formula	system	functional	remark	result
tetragonal (P42/nmc) Hf0.5Zr0.5O2 co-doped with 6.25 at.% Sc and 6.25 at.% Ta (cation basis)	zero external stress, random alloy modelled by one Hf14Zr14Sc2Ta2O64 SQS	r²SCAN+rVV10	-	effective coordination number of Ta 5.7; mean bond length of Ta 2.003 Å; effective coordination number of O 3.2; mean bond length of O 2.131 Å
antipolar orthorhombic (Pbca) ZrO2 with Ta on 12.5% of the cation sites and compensating vacancies on 3.12% of the cation sites	stress-free, one quasi-random Zr27Ta4O64 cell	r²SCAN+rVV10	-	effective coordination number of Ta 6.4; mean bond length of Ta 2.039 Å; effective coordination number of Zr 6.8; mean bond length of Zr 2.145 Å; effective coordination number of O 3.3; mean bond length of O 2.126 Å
P21/c monoclinic phase of Hf0.5Zr0.5O2 with Ba dopants on 6.25% of cation sites and Ta co-dopants on 12.5%	zero external stress, random alloy modelled by one Hf13Zr13Ta4Ba2O64 SQS	r²SCAN+rVV10	the monoclinic phase is strongly distorted	effective coordination number of Ta 6.0; mean bond length of Ta 2.010 Å; effective coordination number of Hf 6.3; mean bond length of Hf 2.114 Å; effective coordination number of Zr 6.3; mean bond length of Zr 2.131 Å
tetragonal (P42/nmc) Hf0.5Zr0.5O2 with Ta on 6.25% of the cation sites and N on 3.12% of the anion sites	stress-free, one quasi-random Hf15Zr15Ta2O62N2 cell	r²SCAN+rVV10	-	effective coordination number of Ta 4.6; mean bond length of Ta 1.953 Å; effective coordination number of Hf 6.4; mean bond length of Hf 2.129 Å; effective coordination number of Zr 6.7; mean bond length of Zr 2.156 Å
antipolar orthorhombic (Pbca) Hf0.5Zr0.5O2 with Sc on 12.5% of the cation sites and Ta on 12.5% of the cation sites	stress-free, one quasi-random Hf12Zr12Sc4Ta4O64 cell	r²SCAN+rVV10	-	effective coordination number of Ta 6.7; mean bond length of Ta 2.047 Å; effective coordination number of O 3.4; mean bond length of O 2.123 Å
antipolar orthorhombic Hf0.5Zr0.5O2 (Pbca) with 3.12% of the cations replaced by Ta and 1.56% of the anions by N	zero external stress, random alloy modelled by one Zr16Hf15TaO63N SQS	r²SCAN+rVV10	-	effective coordination number of Ta 6.8; mean bond length of Ta 2.066 Å; effective coordination number of Hf 6.9; mean bond length of Hf 2.135 Å; effective coordination number of Zr 6.8; mean bond length of Zr 2.150 Å